Computed values

| Compound | System | Theory | Result |
|---|---|---|---|
| [MoO2(C3H4O3)(OH)(H2O)]⁻ in aqueous solution | octahedral, singlet, ligand bound by 1 alcohol O and 1 carboxyl O; ligand, in any protonation state: L-lactate | B3LYP-D4/C-PCM with 12 explicit outer waters | mean bond length from Mo to the ligand's alcohol O 1.929 Å; average Mo–O(carboxyl) bond length 2.150 Å; average Mo–O distance to the oxo ligands 1.731 Å; Mo–O(H) bond length (avg.) 1.907 Å; average Mo–Ow bond distance 2.515 Å; number of solute–H···OH₂ hydrogen bonds to the outer waters 3 |
| MoO3(C3H4O3)²⁻ (aq) | trigonal bipyramidal, singlet, ligand bound by 1 alcohol O and 1 carboxyl O; ligand, in any protonation state: L-lactate | B3LYP-D4/C-PCM with 12 explicit outer waters | mean bond length from Mo to the ligand's alcohol O 1.970 Å; average Mo–O(carboxyl) bond length 2.285 Å; average Mo–O distance to the oxo ligands 1.747 Å; number of solute–H···OH₂ hydrogen bonds to the outer waters 0.00; number of H-bonds accepted from outer-shell waters 9 |